Simulation summary

When ordered Fe-for-Al substitution (1 per 8 Al sites) in aluminium nitride (AlN) in P6<sub>3</sub>mc (wurtzite-type, modeled with an uncharged Al<sub>7</sub>FeN<sub>8</sub> cell in space group P3m1) is calculated with RPBE, the mean lattice constant a (of the host's cell) is 3.161 Å and the mean lattice constant c (of the host's cell) is 5.077 Å. When an ordered alloy with Sc on 1 of 6 Ga sites in GaN in P63mc (wurtzite structure, neutral Ga5ScN6 cell of symmetry P31m) is calculated with r2SCAN meta-GGA, the mean lattice constant a (of the host's cell) is 3.246 Å, the mean lattice constant c (of the host's cell) is 5.209 Å and the volume change per Sc atom (from the pure host) is 5.6 Å³. When ordered C-for-As substitution (1 per 8 As sites) in gallium monoarsenide (GaAs) in F-43m (Ga<sub>8</sub>As<sub>7</sub>C (F-43m), uncharged cell) is calculated with DFT (PBEsol), the mean lattice constant a (of the host's cell) is 5.518 Å. We ran r2SCAN meta-GGA on ordered Ge-for-Si substitution (1 per 2 Si sites) in elemental silicon (Si) in Fd-3m (SiGe (F-43m), uncharged cell) and found that its mean lattice constant a (of the host's cell) is 5.546 Å and its volume change per Ge atom (from the pure host) is 2.4 Å³. When ordered Si-for-Ge substitution (1 per 8 Ge sites) in germanium (Ge) in Fd-3m (Ge<sub>7</sub>Si (P-43m), uncharged cell) is calculated with DFT (PBEsol), the mean lattice constant a (of the host's cell) is 5.639 Å. When ordered Ga-for-In substitution (1 per 8 In sites) in indium monophosphide (InP) in F-43m (In<sub>7</sub>GaP<sub>8</sub> (F-43m), uncharged cell) is calculated with DFT (PBEsol), the mean lattice constant a (of the host's cell) is 5.825 Å.